Simulation summary

According to PET-OMat-S+D3(BJ) (machine-learned potential), Ga5Al3TeSe7 (No. 156) (-2.25% biaxial strain in the (0001) plane, other dimensions held) (remark: without LO-TO splitting) has a highest optical phonon frequency at Γ of 462 1/cm.

According to HSE06, CoNi7 intermetallic (No. 225) (remark: doubtful; without LO-TO splitting) has a highest optical phonon frequency at Γ of 317 1/cm.

At the SevenNet-0 (machine-learned potential) level, RbLaTl2I6 (rubidium lanthanum thallium iodide) (No. 146) (remark: without LO-TO splitting) shows a highest optical phonon frequency at Γ of 109 1/cm.

According to r2SCAN, Au2CdSiS4 (Pmn21) (remark: without LO-TO splitting) has a highest optical phonon frequency at Γ of 515 1/cm.

At the rVV10 level, Bi2Te5 (bismuth telluride) (No. 12) (remark: without LO-TO splitting) shows a highest optical phonon frequency at Γ of 134 1/cm.

At the SevenNet-l3i5 (machine-learned potential) level, RbCrS2 (rubidium chromium sulfide) (No. 160) (-1% biaxial strain in the (10-10) plane) (remark: without LO-TO splitting) shows a highest optical phonon frequency at Γ of 296 1/cm.

According to MACE-MPA-0+D3(BJ) (machine-learned potential), Sn2TiS2Se4 (No. 164) (remark: without LO-TO splitting) has a highest optical phonon frequency at Γ of 298 1/cm.

According to PBEsol, CdLa3O (cadmium lanthanum oxide) (No. 221) (+1% uniaxial strain along [110]) (remark: without LO-TO splitting) has a highest optical phonon frequency at Γ of 362 1/cm.

At the r2SCAN level, Mg2Ti2Pd (I4/mmm) (remark: without LO-TO splitting) shows a highest optical phonon frequency at Γ of 260 1/cm.

According to r2SCAN, FrRbK2OCl2 (No. 107) (remark: without LO-TO splitting) has a highest optical phonon frequency at Γ of 277 1/cm.

According to PBEsol, CsPb2F5 (cesium lead fluoride) (No. 139) (+1.6% uniaxial strain along [100], other dimensions held) (remark: without LO-TO splitting) has a highest optical phonon frequency at Γ of 324 1/cm.

According to r2SCAN, NiAs-type NbS (remark: without LO-TO splitting) has a highest optical phonon frequency at Γ of 379 1/cm.

According to r2SCAN, ZrAu4 (I4/m) (remark: without LO-TO splitting) has a highest optical phonon frequency at Γ of 171 1/cm.

According to PET-OMat-S (machine-learned potential), Ta3TiRh4 intermetallic (No. 139) (remark: without LO-TO splitting) has a highest optical phonon frequency at Γ of 243 1/cm.

At the PBE0-1/3 level, Mg5S4Te (I-4m2) (remark: without LO-TO splitting) shows a highest optical phonon frequency at Γ of 395 1/cm.

According to MACE-MPA-0 (machine-learned potential), Mg2Mn2Ti (I4/mmm) (remark: without LO-TO splitting) has a highest optical phonon frequency at Γ of 200 1/cm.